Computed values

CaSn2BrCl5 (space group Amm2) by r2SCAN+rVV10 -> volume 25.2 Å^3/atom